pristine (110) facet of Mo, ordered monolayer of the alkyne C14H26 (R-C≡CH → RCC* + ½ H2, R = dodecyl), 4.77 molecules per nm², 1 per cell; rev-vdW-DF2 (remark: this kind of calculation missed its lab check; such tilts were far too large); chain tilt angle from the surface normal: 33 deg
pristine (100) facet of Cu, ordered monolayer of the thiol C4H10S (R-SH → RS* + ½ H2, R = butyl), 3.94 molecules per nm², 1 per cell; rev-vdW-DF2 (remark: this kind of calculation missed its lab check; without the metal adatoms that real thiolates bind; such tilts were far too large); chain tilt angle from the surface normal: 50 deg
bare anatase TiO2(101), ordered monolayer of the thiol C12H26S (R-SH → RS* + H*, R = dodecyl, H* on a surface anion), 2.58 molecules per nm², 1 per cell; rev-vdW-DF2 (remark: this kind of calculation missed its lab check; such tilts were far too large; protons moved, so the layer isn't quite the equation's product); chain tilt angle from the surface normal: 63 deg
bare Co(0001), ordered monolayer of the thiol C4H10S (R-SH → RS* + ½ H2, R = butyl), 4.76 molecules per nm², 1 per cell; rev-vdW-DF2 (remark: this kind of calculation missed its lab check; such tilts were far too large); chain tilt angle from the surface normal: 43 deg
clean α-Al$_2$O$_3$(0001) surface, ordered monolayer of the phosphonic acid C11H25O4P (R-PO(OH)2 → RPO3H* + H*, R = 11-hydroxyundecyl, H* on a surface anion), 5.11 molecules per nm², 1 per cell; rev-vdW-DF2 (remark: this kind of calculation missed its lab check; such tilts were far too large; protons moved, so the layer isn't quite the equation's product; includes a rearrangement of the surface); chain tilt angle from the surface normal: 32 deg
bare W(110), ordered monolayer of the alkyne C6H10 (R-C≡CH → RCC* + ½ H2, R = butyl), 3.54 molecules per nm², 1 per cell; rev-vdW-DF2 (remark: this kind of calculation missed its lab check; such tilts were far too large); chain tilt angle from the surface normal: 49 deg
bare monoclinic HfO2(-111), ordered monolayer of the amine C6H7N (R-NH2 → RNH2*, R = phenyl), 2.29 molecules per nm², 1 per cell; rev-vdW-DF2 (remark: this kind of calculation missed its lab check; such tilts were far too large); chain tilt angle from the surface normal: 64 deg